Relaxed structures from a DFT study of N on O's site next to Zn on In's site in In2O3 (Ia-3)

They can include metastable forms, forms that only their symmetry keeps from distorting, and reference structures, such as a clean host or a free molecule. Many lattices were held, and may come from another functional. Learned potentials proposed many of the starting structures, and made any amorphous part.

A supercell with the defect (31 In, 1 N, 47 O and 1 Zn atoms, charge +2, net moment 2 μB), relaxed in r2SCAN:
80
Lattice="0 10.157 0 0 0 -10.157 -10.157 0 0" pbc="T T T"
In -10.15 0.009 -10.14
In -4.991 0.052 -10.067
In -2.503 2.229 -10.125
In -7.633 2.874 -10.15
In -5.086 5.122 -10.129
In -0.014 5.062 -10.147
In -7.701 7.906 -10.091
O -3.66 3.757 -9.182
O -8.753 6.377 -9.176
O -1.442 8.827 -9.221
O -6.486 1.344 -9.149
O -6.077 8.75 -8.939
O -0.965 1.425 -8.806
O -9.196 3.642 -8.811
O -4.119 6.53 -8.835
O -3.721 1.009 -8.669
O -6.429 4.12 -8.733
O -1.358 6.051 -8.74
O -8.84 9.166 -8.698
In -0.034 7.595 -7.952
In -5.09 2.568 -7.938
In -2.157 0.003 -7.619
In -7.977 5.077 -7.615
In -2.881 5.079 -7.619
In -7.299 10.156 -7.616
In -0.025 2.556 -7.276
In -5.092 7.592 -7.305
O -3.71 9.14 -6.584
O -8.83 0.986 -6.524
O -1.35 4.11 -6.499
O -6.428 6.042 -6.506
O -4.115 3.63 -6.407
O -9.193 6.512 -6.419
O -0.963 8.736 -6.425
O -6.068 1.414 -6.304
O -8.743 3.771 -6.051
O -3.659 6.403 -6.06
O -6.475 8.819 -6.083
O -1.428 1.329 -6.015
In -4.958 10.123 -5.198
In -7.688 2.242 -5.129
In -2.526 2.881 -5.075
In -5.084 5.042 -5.113
In -0.006 5.09 -5.084
In -7.629 7.289 -5.084
In -2.5 7.926 -5.112
In -10.139 10.145 -5.083
O -3.746 1.362 -4.089
O -1.406 6.416 -4.107
O -8.745 8.817 -4.106
O -6.459 3.56 -4.044
O -6.038 6.425 -3.77
O -4.084 8.721 -3.796
O -9.075 1.416 -3.736
O -0.939 3.629 -3.74
O -3.69 4.158 -3.668
O -8.797 6.034 -3.663
O -1.335 9.192 -3.647
O -6.176 0.508 -3.089
In -10.13 7.608 -2.886
In -4.934 2.681 -2.777
In -2.873 0.006 -2.546
In -7.285 5.078 -2.54
In -2.131 5.081 -2.538
Zn -8.436 10.135 -2.512
In -4.959 7.504 -2.308
In -10.125 2.538 -2.193
N -6.342 9.818 -2.167
O -1.337 0.963 -1.43
O -8.797 4.12 -1.412
O -3.702 6.018 -1.423
O -4.082 1.448 -1.295
O -6.037 3.736 -1.313
O -0.95 6.526 -1.336
O -9.113 8.711 -1.311
O -8.75 1.332 -0.955
O -1.408 3.737 -0.974
O -6.47 6.606 -1.038
O -3.777 8.813 -1.007
In -2.54 7.284 -0.011

A supercell with the defect (31 In, 1 N, 47 O and 1 Zn atoms, charge +2, net moment 2 μB), relaxed in HSE06:
80
Lattice="0 10.157 0 0 0 -10.157 -10.157 0 0" pbc="T T T"
In 0.001 0.011 -10.136
In -4.984 0.058 -10.057
In -2.503 2.235 -10.126
In -7.633 2.873 -10.15
In -5.081 5.121 -10.127
In -0.01 5.064 -10.148
In -7.706 7.902 -10.088
O -3.657 3.76 -9.172
O -8.754 6.378 -9.168
O -1.445 8.828 -9.214
O -6.483 1.347 -9.145
O -6.087 8.759 -8.942
O -0.977 1.426 -8.807
O -9.189 3.645 -8.812
O -4.115 6.532 -8.837
O -3.723 1.016 -8.665
O -6.426 4.115 -8.734
O -1.355 6.058 -8.741
O -8.844 9.162 -8.695
In -5.09 2.57 -7.933
In -0.034 7.596 -7.947
In -7.303 -0.001 -7.616
In -2.161 0.002 -7.619
In -7.972 5.077 -7.616
In -2.874 5.079 -7.619
In -0.026 2.556 -7.282
In -5.091 7.592 -7.308
O -3.712 9.137 -6.584
O -8.835 0.992 -6.527
O -1.347 4.103 -6.498
O -6.425 6.047 -6.506
O -4.109 3.63 -6.405
O -9.187 6.51 -6.419
O -0.973 8.734 -6.425
O -6.078 1.405 -6.298
O -8.746 3.772 -6.061
O -3.655 6.402 -6.069
O -6.472 8.817 -6.089
O -1.43 1.327 -6.022
In -4.953 10.117 -5.203
In -7.694 2.248 -5.135
In -2.523 2.877 -5.076
In -5.079 5.043 -5.116
In -0.004 5.089 -5.086
In -7.628 7.288 -5.085
In -2.499 7.922 -5.11
In -10.145 10.142 -5.088
O -3.748 1.356 -4.083
O -1.401 6.413 -4.105
O -8.762 8.808 -4.111
O -6.452 3.552 -4.047
O -6.038 6.415 -3.768
O -4.079 8.714 -3.796
O -9.081 1.42 -3.746
O -0.943 3.629 -3.741
O -3.685 4.154 -3.671
O -8.793 6.036 -3.666
O -1.338 9.186 -3.647
O -6.174 0.501 -3.083
In -10.132 7.605 -2.886
In -4.927 2.688 -2.778
In -2.873 0.005 -2.545
In -7.283 5.078 -2.541
In -2.129 5.08 -2.538
Zn -8.46 10.136 -2.514
In -4.952 7.494 -2.308
In -10.127 2.542 -2.192
N -6.333 9.826 -2.169
O -1.34 0.968 -1.429
O -8.793 4.117 -1.411
O -3.697 6.022 -1.42
O -4.078 1.457 -1.293
O -6.037 3.746 -1.316
O -0.954 6.523 -1.337
O -9.119 8.707 -1.303
O -8.768 1.341 -0.95
O -1.403 3.74 -0.977
O -6.464 6.613 -1.037
O -3.781 8.818 -1.009
In -2.538 7.286 -0.01

A supercell with the defect (31 In, 1 N, 47 O and 1 Zn atoms, charge +2, net moment 2 μB), relaxed in PBEsol:
80
Lattice="0 10.157 0 0 0 -10.157 -10.157 0 0" pbc="T T T"
In -10.154 0.008 -10.137
In -5.005 0.056 -10.078
In -2.505 2.227 -10.125
In -7.636 2.875 -10.148
In -5.087 5.122 -10.132
In -0.018 5.06 -10.146
In -7.707 7.902 -10.085
O -3.665 3.756 -9.181
O -8.762 6.376 -9.168
O -1.443 8.824 -9.216
O -6.489 1.346 -9.148
O -6.085 8.753 -8.938
O -0.971 1.424 -8.805
O -9.195 3.643 -8.809
O -4.118 6.529 -8.835
O -3.726 1.008 -8.675
O -6.431 4.118 -8.736
O -1.363 6.053 -8.744
O -8.843 9.165 -8.694
In -5.09 2.567 -7.94
In -0.038 7.594 -7.949
In -2.158 0.003 -7.62
In -7.979 5.075 -7.613
In -2.884 5.079 -7.62
In -7.297 10.155 -7.614
In -0.025 2.553 -7.274
In -5.094 7.593 -7.307
O -3.708 9.136 -6.586
O -8.829 0.987 -6.519
O -1.35 4.108 -6.498
O -6.431 6.046 -6.504
O -4.112 3.632 -6.408
O -9.192 6.509 -6.418
O -0.965 8.738 -6.423
O -6.07 1.412 -6.305
O -8.747 3.767 -6.052
O -3.663 6.406 -6.064
O -6.472 8.819 -6.083
O -1.422 1.328 -6.016
In -4.951 10.124 -5.204
In -7.687 2.24 -5.126
In -2.521 2.882 -5.077
In -5.085 5.046 -5.114
In -0.006 5.088 -5.083
In -7.63 7.288 -5.082
In -2.499 7.925 -5.111
In -10.136 10.143 -5.077
O -3.738 1.365 -4.09
O -1.404 6.415 -4.105
O -8.744 8.814 -4.095
O -6.452 3.562 -4.047
O -6.043 6.425 -3.766
O -4.077 8.724 -3.796
O -9.059 1.4 -3.723
O -0.938 3.626 -3.739
O -3.686 4.163 -3.675
O -8.797 6.033 -3.664
O -1.334 9.187 -3.647
O -6.109 0.495 -3.082
In -10.132 7.605 -2.886
In -4.925 2.688 -2.781
In -2.873 0.007 -2.548
In -7.284 5.077 -2.539
In -2.132 5.082 -2.536
Zn -8.421 10.121 -2.495
In -4.974 7.52 -2.302
In -10.124 2.533 -2.192
N -6.372 9.822 -2.171
O -1.337 0.964 -1.426
O -8.799 4.115 -1.408
O -3.709 6.027 -1.426
O -4.076 1.451 -1.3
O -6.041 3.736 -1.315
O -0.955 6.521 -1.335
O -9.124 8.704 -1.302
O -8.752 1.329 -0.953
O -1.407 3.734 -0.978
O -6.473 6.603 -1.033
O -3.778 8.819 -1.008
In -2.543 7.285 -0.013

A supercell with the defect (31 In, 1 N, 47 O and 1 Zn atoms, charge +2, net moment 2 μB), relaxed in RPBE:
80
Lattice="0 10.157 0 0 0 -10.157 -10.157 0 0" pbc="T T T"
In -7.633 2.875 -10.151
In -10.148 0.009 -10.142
In -5.004 0.049 -10.079
In -2.504 2.227 -10.123
In -5.092 5.128 -10.131
In -0.017 5.061 -10.148
In -7.698 7.912 -10.092
O -6.498 1.338 -9.156
O -3.658 3.763 -9.189
O -8.745 6.373 -9.18
O -1.451 8.833 -9.226
O -6.075 8.739 -8.94
O -0.962 1.434 -8.811
O -9.199 3.633 -8.816
O -4.12 6.542 -8.841
O -3.731 1.004 -8.664
O -6.426 4.123 -8.726
O -1.356 6.048 -8.736
O -8.845 9.171 -8.688
In -0.037 7.596 -7.957
In -5.092 2.566 -7.944
In -7.296 0 -7.615
In -2.153 0.004 -7.621
In -7.981 5.077 -7.616
In -2.888 5.08 -7.621
In -0.026 2.557 -7.271
In -5.095 7.595 -7.305
O -3.714 9.142 -6.597
O -8.835 0.986 -6.532
O -1.347 4.115 -6.509
O -6.426 6.043 -6.517
O -4.116 3.62 -6.404
O -9.195 6.523 -6.415
O -0.956 8.731 -6.42
O -6.066 1.426 -6.301
O -3.656 6.4 -6.058
O -6.483 8.829 -6.076
O -1.437 1.322 -6.008
O -8.733 3.776 -6.046
In -4.958 10.128 -5.201
In -7.685 2.238 -5.126
In -2.526 2.884 -5.075
In -5.09 5.041 -5.117
In -0.007 5.091 -5.085
In -7.628 7.289 -5.084
In -2.5 7.929 -5.115
In -10.134 10.146 -5.078
O -3.743 1.362 -4.089
O -1.415 6.414 -4.11
O -8.72 8.829 -4.1
O -6.461 3.566 -4.044
O -6.041 6.439 -3.775
O -4.082 8.719 -3.803
O -9.07 1.421 -3.735
O -0.936 3.617 -3.747
O -3.693 4.17 -3.668
O -8.803 6.032 -3.657
O -1.327 9.193 -3.64
O -6.165 0.475 -3.05
In -10.128 7.609 -2.89
In -4.932 2.684 -2.779
In -2.871 0.007 -2.547
In -7.282 5.079 -2.541
In -2.131 5.083 -2.538
Zn -8.413 10.129 -2.506
In -4.975 7.524 -2.302
In -10.122 2.535 -2.192
N -6.332 9.776 -2.124
O -1.328 0.962 -1.438
O -8.805 4.121 -1.421
O -3.714 6.018 -1.435
O -4.08 1.457 -1.293
O -6.041 3.723 -1.307
O -0.948 6.534 -1.333
O -9.124 8.696 -1.303
O -8.727 1.32 -0.957
O -1.417 3.739 -0.976
O -6.479 6.597 -1.036
O -3.761 8.818 -1.005
In -2.541 7.284 -0.017
